DFT results

BaScIrO$_6$ (space group P312), (11$\bar{2}$0) slab, 8.0 Å film by r²SCAN → mean nearest-neighbor separation 1.931 Å, slab thickness d between the centres of the outermost atoms 8.192 Å, minimum nearest-neighbour distance 1.691 Å
AgSn$_5$Sb$_4$ (space group I4/mmm), (100) slab, 9.0 Å film by r²SCAN → mean nearest-neighbor separation 2.945 Å, slab thickness d between the centres of the outermost atoms 6.422 Å, minimum nearest-neighbour distance 2.765 Å
AcSbOSe$_2$ (space group P4/nmm), 2D sheet, 2 layers by r2SCAN+D3(BJ) → mean nearest-neighbor separation 2.579 Å, thickness between the outermost atoms 25.96 Å, mean layer spacing 14.52 Å
Fe$_4$Al$_3$Si (space group P4/mmm), (110) slab, 7.9 Å film by PBEsol → mean nearest-neighbor separation 2.412 Å, slab thickness d between the centres of the outermost atoms 6.506 Å, minimum nearest-neighbour distance 2.329 Å
HfPdAu$_2$ (space group Pmmn), (001) slab, 15.0 Å film by r²SCAN → mean nearest-neighbor separation 2.819 Å, slab thickness d between the centres of the outermost atoms 13.31 Å, minimum nearest-neighbour distance 2.775 Å
C54 TiGe2 (space group Fddd), (001) surface, 10.9 Å film by PBEsol → mean nearest-neighbor separation 2.613 Å, slab thickness d between the centres of the outermost atoms 8.975 Å, minimum nearest-neighbour distance 2.563 Å
YB$_2$C (space group Pbam), (010) slab, 3.4 Å film by r²SCAN → mean nearest-neighbor separation 1.764 Å, slab thickness d between the centres of the outermost atoms 2.165 Å, minimum nearest-neighbour distance 1.492 Å
In$_8$Se, (100)-oriented film, about 11 Å thick, with Fe for the outermost In by PBEsol → mean nearest-neighbor separation 2.651 Å, thickness between the outermost atoms 8.621 Å, minimum distance d$_{min}$ from a substitution site to any atom in the rest of the slab 2.414 Å
Co$_4$Ni$_3$ (space group P6$_3$/m), (0001) slab, 4.0 Å film by r²SCAN → mean nearest-neighbor separation 2.376 Å, slab thickness d between the centres of the outermost atoms 1.939 Å, minimum nearest-neighbour distance 2.370 Å
ScZr$_4$Ru$_5$ (space group P4/mmm), (110) slab, 6.8 Å film by r²SCAN → mean nearest-neighbor separation 2.741 Å, slab thickness d between the centres of the outermost atoms 4.653 Å, minimum nearest-neighbour distance 2.661 Å
Ag5Al, (10-10) film, about 9 Å thick ({11-20} on the underlying hexagonal axes), with Cu for the outermost Ag by PBEsol → mean nearest-neighbor separation 2.504 Å, thickness between the outermost atoms 6.425 Å, minimum distance d$_{min}$ from a substitution site to any atom in the rest of the slab 2.423 Å
Pt$_2$Sn$_5$, (10$\bar{1}$1)-oriented film, about 8 Å thick, with Pb for the outermost Sn by PBEsol → mean nearest-neighbor separation 2.740 Å, thickness between the outermost atoms 7.063 Å, minimum distance d$_{min}$ from a substitution site to any atom in the rest of the slab 2.951 Å
Ni$_2$CuGe$_4$ (space group R$\bar{3}$m), (0001) slab, 16.2 Å film by r²SCAN → mean nearest-neighbor separation 2.394 Å, slab thickness d between the centres of the outermost atoms 14.51 Å, minimum nearest-neighbour distance 2.327 Å
Rh$_3$Zn$_2$Sb (space group P$\bar{3}$m1), (11$\bar{2}$0) slab, 4.3 Å film by r²SCAN → mean nearest-neighbor separation 2.592 Å, slab thickness d between the centres of the outermost atoms 2.658 Å, minimum nearest-neighbour distance 2.564 Å
Sr$_2$Sn (space group Pnma), (001) slab, 15.0 Å film by r²SCAN → mean nearest-neighbor separation 3.342 Å, slab thickness d between the centres of the outermost atoms 13.28 Å, minimum nearest-neighbour distance 3.298 Å
ScIrGa$_2$ (space group P2$_1$/m), (001) slab, 4.8 Å film by r²SCAN → mean nearest-neighbor separation 2.536 Å, slab thickness d between the centres of the outermost atoms 2.657 Å, minimum nearest-neighbour distance 2.522 Å
Sr$_2$Bi$_2$O$_2$Te$_3$ (space group C2/m), (010) slab, 6.4 Å film by r²SCAN → mean nearest-neighbor separation 2.491 Å, slab thickness d between the centres of the outermost atoms 4.553 Å, minimum nearest-neighbour distance 2.044 Å
Mg$_3$Zr$_2$ (space group R$\bar{3}$m), (0001) slab, 12.9 Å film by r²SCAN → mean nearest-neighbor separation 3.212 Å, slab thickness d between the centres of the outermost atoms 10.51 Å, minimum nearest-neighbour distance 3.208 Å
In$_2$S$_3$ (space group P2$_1$/m), (100) slab, 12.4 Å film by PBEsol → mean nearest-neighbor separation 2.474 Å, slab thickness d between the centres of the outermost atoms 12.67 Å, minimum nearest-neighbour distance 2.390 Å
NbPtCu (space group P-6m2), (11-20) surface, 8.6 Å film by r²SCAN → mean nearest-neighbor separation 2.580 Å, slab thickness d between the centres of the outermost atoms 6.881 Å, minimum nearest-neighbour distance 2.478 Å
L12 Fe$_3$Ge, (111) slab, 6.2 Å film by PBEsol → mean nearest-neighbor separation 2.499 Å, slab thickness d between the centres of the outermost atoms 4.525 Å, minimum nearest-neighbour distance 2.486 Å
ZrMoN (space group P4/nmm), (100) slab, 8.0 Å film by r²SCAN → mean nearest-neighbor separation 2.151 Å, slab thickness d between the centres of the outermost atoms 6.257 Å, minimum nearest-neighbour distance 2.073 Å
Ba$_2$CdAsBi (space group Cmc2$_1$), (100) slab, 7.1 Å film by HSE06 → mean nearest-neighbor separation 2.971 Å, slab thickness d between the centres of the outermost atoms 5.277 Å, minimum nearest-neighbour distance 2.597 Å
ScHf$_3$Te$_8$ (space group C2/m), 2D sheet, 1 layer by rVV10 → mean nearest-neighbor separation 2.916 Å, thickness between the outermost atoms 3.598 Å, lattice parameter a 7.988 Å